formula & space group & case & functional & remark & result & experiment \\
\hline
orthorhombic Ti5Be2B8 & No. 65 & - & DFT (r2SCAN) & - & formation energy from the elements -0.90 eV per atom & - \\
hexagonal Ba3Ta6Si4O26 & No. 189 & temperature: 300 & DFT (r2SCAN) & - & average lattice thermal conductivity κ_L at 300 K without isotope scattering (Boltzmann transport equation, r2SCAN) 3.58 W/(m·K); four-phonon scattering fraction for heat-carrying modes at 300 K from the Boltzmann transport equation with r2SCAN 8.7 %; phonon mean free path at which the normalized cumulative κ_L reaches 0.5 (BTE with r2SCAN, T = 300 K) 31.3 nm & - \\
monoclinic Au6Sn7Si3P12 & No. 5 & - & AMSET without the carriers' screening of phonons (r2SCAN's bands fitted to HSE06's, with spin-orbit coupling) & - & p-type Seebeck coefficient S (10¹⁹ cm⁻³, 600 K, AMSET) 433 μV K⁻¹; inverse hole lifetime due to polar phonons in the impurity-free crystal at 600 K 37.4 per ps & - \\
CaCo2O4 & P2/m & temperature: 300 & Boltzmann equation in PET-MAD, on a structure that the potential relaxed and DFT didn't & - & average lattice thermal conductivity at 300 K from the Boltzmann transport equation with a machine-learned potential 23.23 W/(m·K); phonon thermal conductivity in the direction of highest conductivity at 300 K from Boltzmann transport calculations with an ML potential 32.68 W/(m·K); min. principal κ_L (300 K, BTE, MLIP) 10.42 W/(m·K); lattice thermal conductivity anisotropy ratio κ_max/κ_min at 300 K (BTE, machine-learned potential) 3.14; κ_L,avg (300 K, isotopically pure, BTE, MLIP) 23.48 W/(m·K); mean relative phonon linewidth at 300 K (BTE, machine-learning potential) 0.86 % & - \\
cubic CsAgGe2Cl6 & No. 205 & - & DFT (r2SCAN) & - & formation energy from the elements -1.16 eV per atom & - \\
triclinic Bi8Zr3Ti5O28 & No. 1 & - & r2SCANh & - & formation energy from the elements -2.49 eV per atom & - \\
K6ThB48 & Pm-3m & - & DFT (r2SCAN) & - & theoretical E_gap 0.00 eV & - \\
cubic Li3Pt4Al (110) & No. 229 & - & DFT (r2SCAN) & - & surface energy 1.60 J/m^2 & - \\
Cd3ZnSe4 & P-43m & (310) surface & DFT (r2SCAN) & perhaps lowered by a distortion & surface energy 0.50 J/m^2 & - \\
La2TeBr2 & R-3m & - & r2SCAN+rVV10 & - & net magnetization 0.00 μ_B/atom & - \\
orthorhombic ZrIBr & No. 58 & - & DFT (r2SCAN) & - & net magnetization 0.00 μ_B/atom & - \\
tetragonal TlIn4 & No. 87 & - & r2SCAN+rVV10 & - & density 8.36 g/cm³; decomposition energy ΔE_d (compound minus competing phases) 22 meV/atom; atomization energy per atom 2.57 eV per atom; density of states at the Fermi energy 0.42 per eV per atom & - \\
hexagonal Ti5PS4 & No. 187 & - & DFT (PBEsol) & - & mean atomic volume 14.5 A^3/atom & - \\
monoclinic potassium silanide & No. 11 & - & DFT (r2SCAN) & - & density 1.45 g/cm³; decomposition energy ΔE_d (compound minus competing phases) 42 meV/atom; atomization energy per atom 2.69 eV per atom & - \\
InAlSe3 & Cmc21 & - & hybrid DFT (HSE06) & - & theoretical direct gap E_g^dir 1.95 eV & - \\
half-Heusler HfCoBi & F-43m & - & DFT (r2SCAN) & - & density 12.74 g/cm³; decomposition energy ΔE_d (compound minus competing phases) -47 meV/atom; atomization energy per atom 4.78 eV per atom & - \\
cubic Cd8Te7Se & No. 216 & - & r2SCAN+rVV10 & - & density 5.74 g/cm³; decomposition energy ΔE_d (compound minus competing phases) 7 meV/atom; atomization energy per atom 2.45 eV per atom & - \\
cubic BeAlB & No. 216 & - & DFT (r2SCAN) & - & theoretical E_gap 0.00 eV & - \\
cubic lanthanum dodecaboride & No. 225 & spin-orbit: if heavy & r2SCAN with the coupling to phonons & - & electronic heat capacity coefficient calculated with r2SCAN, after any correction for spin-orbit interaction 4.72 mJ/(mol K²) & - \\
TiBr2 & P63/mmc & - & HSE06+D3 & - & formation energy from the elements -1.33 eV per atom & TiBr2 (P-3m1): formation enthalpy -390.8 kJ/mol (298 K) \\
BaAg2 & P6/mmm & - & DFT (r2SCAN) & - & net magnetization 0.00 μ_B/atom & - \\
tetragonal BeAl2SiN4 & No. 82 & temperature: 300, grain: 20 & DFT (r2SCAN) & - & κ_L along c at 300 K (r2SCAN-BTE) 123.32 W/(m·K) & - \\
hexagonal AlBS3 & No. 173 & - & time-dependent r2SCAN & - & main peak position of the TDDFT energy-loss function 18.4 eV & - \\
tetragonal ZnAl2SnN4 & No. 111 & - & HSE06 with spin-orbit coupling where it matters, at 300 K & - & hole density-of-states effective mass (HSE06) 2.16 m0 & - \\
LuScO3 & R-3 & (11-20) surface & DFT (r2SCAN) & - & surface energy 1.50 J/m^2 & - \\
orthorhombic Ni4Bi3 & No. 63 & - & r2SCAN+rVV10 & - & B_0 117 GPa & - \\
hexagonal TaReB4 & No. 187 & - & DFT (r2SCAN) & - & mean atomic volume 9.7 A^3/atom & - \\
monoclinic TlSbO2 & No. 15 & - & DFT (r2SCAN) & - & mean atomic volume 22.0 A^3/atom & - \\
beta-tantalum oxynitride (111) & - & - & DFT (r2SCAN) & - & surface energy 1.57 J/m^2 & - \\
trigonal Hf2Ti3NbC2N4 & No. 164 & - & DFT (PBEsol) & - & formation energy from the elements -1.52 eV per atom & - \\
monoclinic CdZnTeS & No. 9 & - & hybrid DFT (HSE06) & - & theoretical E_gap 1.90 eV & - \\
trigonal FeNiPt (2-1-11) & No. 151 & - & DFT (r2SCAN) & - & electron work function 4.99 eV & - \\